Simulation summary

When Ga4Hf2N10NaSc3 in R3m is calculated with r2SCAN, the V/N is 12 Å3/atom.

When the (010) facet of BaSi (barium monosilicide) in Cmcm is calculated with r2SCAN, the r2SCAN molecular adsorption energy of NH3 is -0.51 eV.

When F5H2O7Y7 in P-1 is calculated with r2SCAN, the formation enthalpy is -3.7 eV atom⁻¹.

We ran r2SCAN on FeGeIrRu in P21/m and found that its shear modulus μ is 91 GPa and its elastic modulus is 243 GPa.

When BiCs2S4Y in P2/c is calculated with r²SCAN+rVV10, the shear modulus μ is 26 GPa and the elastic modulus is 65 GPa.

When O15Sr4Ta4 in Cm is calculated with r²SCAN+rVV10, the ρ is 7.07 g/cm^3, the formation energy ΔE_cp relative to the most competing phases is 46 meV atom⁻¹ and the cohesive energy (E_coh) is 6.83 eV atom⁻¹.

We ran r2SCAN on Pt3AsTe5 in P31m and found that its ρ is 9.63 g/cm^3, its formation energy ΔE_cp relative to the most competing phases is 53 meV atom⁻¹, its cohesive energy (E_coh) is 3.88 eV atom⁻¹ and its electronic density of states at the Fermi level N(E_F) is 0.18 per eV per atom.

We ran r2SCAN on Ba2ZnGaAsO3 in P21/c and found that its magnetization M is 0.0 μ_B/atom.

We ran r²SCAN+U on a neutral Ni vacancy in Ni31MnO32 in Immm and found that its vacancy-induced change in total magnetic moment is 0.00 μB.

When the (10-11) facet of Bi2MgSc in P-3m1 is calculated with RPBE, the RPBE adsorption energy of N is -1.22 eV.

We ran r2SCAN on AsPtSc in F-43m and found that its V/N is 19 Å3/atom.

We ran r2SCAN on the (110) facet of Ni3SiZn2 in P4/mmm (treated as non-magnetic) and found that its specific surface energy is 1.6 J m⁻².